DFT results

a-SiO2 with an OH site density of 4.1 sites/nm², reaction AsH3 → AsH2* + H* (with the H going to the surface's O, opening one of the surface's Si-O bonds), 1.45 nm² cell, gas at 10 Pa by transition-state theory on ωB97M-V//r²SCAN+rVV10 (remark: r2SCAN+rVV10 missed its lab check on sticking probabilities; one patch of a glass that a learned potential made; the slab has a lower form) → Arrhenius activation energy of the surface reaction starting from the adsorbed state at 250 °C 2.33 eV, log10(k/s⁻¹) from the adsorbed state at 250 °C -10.4, log10(k_rev/s⁻¹) at 250 °C 1.1, log10 of the forward rate per site in s⁻¹ at 250 °C, ignoring the reverse reaction -17.7